HSE06 predicts that S substituting for N (next to 6 Ti) in HfTi2N3 [P4/nmm] (1 in 24) has a density of electronic states g(E) within roughly 0.4 eV on either side of the Fermi level of 0.305 states/eV per atom.
HSE06 predicts that a Zr_V center in VTaSi2As2 [P4mm] (1 out of 4) has a density of electronic states g(E) within roughly 0.4 eV on either side of the Fermi level of 0.200 states/eV per atom.
r²SCAN+rVV10 predicts that a Co_Ir center in IrMg4Ca [Pmma] (1 out of 4) has a density of electronic states g(E) within roughly 0.4 eV on either side of the Fermi level of 0.526 states/eV per atom.
PBEsol predicts that ZrY2Mg6 [P6/mmm] has a density of electronic states g(E) within roughly 0.4 eV on either side of the Fermi level of 0.854 states/eV per atom.
SCAN predicts that GaPtSc [P-62m] has a density of electronic states g(E) within roughly 0.4 eV on either side of the Fermi level of 0.544 states/eV per atom.
PBEsol predicts that a Ga_In center in Pb3InZr5 [P63/mcm] (1 out of 4) has a density of electronic states g(E) within roughly 0.4 eV on either side of the Fermi level of 0.664 states/eV per atom.
PBEsol gives a neutral V_Bi center (12-fold site) in Bi3Ba7O2 [I4/mmm] (supercell of 24 atoms) a density of electronic states g(E) within roughly 0.4 eV on either side of the Fermi level of 0.681 states/eV per atom.
PBEsol gives a Br_S center in V5S4 [I4/m] (1 out of 12) a density of electronic states g(E) within roughly 0.4 eV on either side of the Fermi level of 0.648 states/eV per atom.
TM predicts that Au2Ba4O [I4/mmm] has a density of electronic states g(E) within roughly 0.4 eV on either side of the Fermi level of 0.847 states/eV per atom.
LDA gives a 2D sheet of ZrSe3 a density of electronic states g(E) within roughly 0.4 eV on either side of the Fermi level of 0.160 states/eV per atom.
HSE06 predicts that GaIn3Zn2Mg12 [P-6] has a density of electronic states g(E) within roughly 0.4 eV on either side of the Fermi level of 0.344 states/eV per atom and an enthalpy of mixing ΔH_mix from the P-62m end members Mg6ZnGa2 and Mg6ZnIn2 of 0.862 meV atom⁻¹.
HSE06 predicts that a neutral V_Si center in BaSi [Pnma] (supercell of 32 atoms) has a density of electronic states g(E) within roughly 0.4 eV on either side of the Fermi level of 0.270 states/eV per atom.